Computed values

4H-CSi (#186), Si-site W, 4H phase, silicon k position, q = +2, orientation-averaged, no scattering by free electrons or holes
functional: PBEsol (partly with r2SCAN force constants) + T-matrix and Boltzmann transport
remark: the same calculation in r2SCAN missed its lab check on dopants that give free carriers; the defect's scattering is probably a little low; from a small supercell, whose images affect the defect strongly
lattice contribution to the thermal conductivity at 300 K with 1 × 10¹⁷ defects per cm³: 416 W/(m·K)
phonon thermal conductivity at 300 K and a defect density of 1 × 10¹⁸ cm⁻³: 370 W/(m·K)
κ_lat(300 K) at a defect concentration of 1×10¹⁹ cm⁻³: 263 W/(m·K)
lattice thermal conductivity (LTC) with 1 × 10^20 defects/cm^3 at T = 300 K: 118 W/(m·K)

BN (F-43m), Co on B's site, charge -1, 3 unpaired electrons, no free-carrier scattering
functional: r2SCAN + T-matrix and Boltzmann transport
remark: this method missed its lab check on dopants that give free carriers; the defect's scattering is probably a little low; leaves out scattering by the defect's spin or reorientation
lattice contribution to the thermal conductivity at 300 K with 1 × 10¹⁷ defects per cm³: 811 W/(m·K)
phonon thermal conductivity at 300 K and a defect density of 1 × 10¹⁸ cm⁻³: 784 W/(m·K)
κ_lat(300 K) at a defect concentration of 1×10¹⁹ cm⁻³: 654 W/(m·K)
lattice thermal conductivity (LTC) with 1 × 10^20 defects/cm^3 at T = 300 K: 347 W/(m·K)
lattice thermal conductivity at 300 K for a defect concentration of 1 × 10²¹ cm⁻³: 112 W/(m·K)

GaInO4Zn (#160), In-site Sn, orientationally averaged, ordered configuration, 1×10²⁰ cm⁻³ defects in the +1 charge state, without scattering by free carriers
functional: HSE06 (partly with r2SCAN force constants) + T-matrix and Boltzmann transport
remark: the same calculation in r2SCAN missed its lab check on dopants that give free carriers; the defect's scattering is probably a little low; the real, disordered material conducts heat much less well
phonon thermal conductivity at 300 K with defect-induced force-constant changes but no mass difference: 24.7 W/(m·K)

wurtzite ZnO (P63mc), Y on Zn's site, charge +1, no free-carrier scattering, averaged over directions
functional: r2SCAN + T-matrix and Boltzmann transport
remark: this method missed its lab check on dopants that give free carriers; the defect's scattering is probably a little low
lattice contribution to the thermal conductivity at 300 K with 1 × 10¹⁷ defects per cm³: 48.0 W/(m·K)
phonon thermal conductivity at 300 K and a defect density of 1 × 10¹⁸ cm⁻³: 47.4 W/(m·K)
κ_lat(300 K) at a defect concentration of 1×10¹⁹ cm⁻³: 43.6 W/(m·K)
lattice thermal conductivity (LTC) with 1 × 10^20 defects/cm^3 at T = 300 K: 30.8 W/(m·K)
lattice thermal conductivity at 300 K for a defect concentration of 1 × 10²¹ cm⁻³: 13.4 W/(m·K)